Calculated properties

| Compound | Symmetry | Theory | Result |
|---|---|---|---|
| Y4SiSe3 | Pm-3m, #221 | r2SCAN meta-GGA | imaginary part of the interband dielectric function at 0.5 eV 25; imaginary part of the interband dielectric function at 0.75 eV 15; imaginary part of the interband dielectric function at 1 eV 4.4; imaginary part of the interband dielectric function at 1.25 eV 6.2; imaginary part of the interband dielectric function at 1.5 eV 5.8; imaginary part of the interband dielectric function at 2 eV 5.9 |
| Bi2RhHf6 | P-62m, #189 | r2SCAN meta-GGA | imaginary part of the interband dielectric function at 0.5 eV 36; imaginary part of the interband dielectric function at 0.75 eV 34; imaginary part of the interband dielectric function at 1 eV 26; imaginary part of the interband dielectric function at 1.25 eV 28; imaginary part of the interband dielectric function at 1.5 eV 30; imaginary part of the interband dielectric function at 2 eV 21 |
| GaFeMnCr | I-4m2, #119 | r2SCAN meta-GGA | imaginary part of the interband dielectric function at 3 eV 15; imaginary part of the interband dielectric function at 5 eV 8.4 |
| AgMgY2 | Fm-3m, #225 | r2SCAN meta-GGA | imaginary part of the interband dielectric function at 0.5 eV 44; imaginary part of the interband dielectric function at 0.75 eV 32; imaginary part of the interband dielectric function at 1 eV 21; imaginary part of the interband dielectric function at 1.25 eV 14; imaginary part of the interband dielectric function at 1.5 eV 13; imaginary part of the interband dielectric function at 2 eV 12 |